Within r²SCAN, orthorhombic LaRh$_2$Si (Cmcm) is found to have a Fermi-level density of states of 0.40 per eV per atom.

orthorhombic Co$_3$TaTi$_2$ (Imma) was studied in r²SCAN, where its Fermi-level density of states equals 0.60 per eV per atom.

monoclinic Au$_2$Cu$_4$Pd$_3$ (C2/m) was studied in r²SCAN, where its Fermi-level density of states equals 0.26 per eV per atom.

Within r²SCAN, tetragonal NiPd$_2$Zn$_4$ (I4/mmm) is found to have a Fermi-level density of states of 0.36 per eV per atom.